## monoclinic Sn2Au4La3 (space group C2/m, No. 12)
r2SCAN results
remark: metallic, and in good metals electrons carry most of the heat
B/G ratio: 2.30
longitudinal elastic wave velocity (vl): 3.43 km s⁻¹
transverse sound velocity: 1.80 km s⁻¹
average elastic wave velocity vm: 2.01 km s⁻¹
θD: 204 K
κ_min: 0.45 W/m-K

## MgHfPd4Zn2 (space group P4/mmm)
r2SCAN results
remark: metallic, and in good metals electrons carry most of the heat
B/G ratio: 5.22
longitudinal elastic wave velocity (vl): 4.21 km s⁻¹
transverse sound velocity: 1.65 km s⁻¹
average elastic wave velocity vm: 1.87 km s⁻¹
θD: 223 K
κ_min: 0.68 W/m-K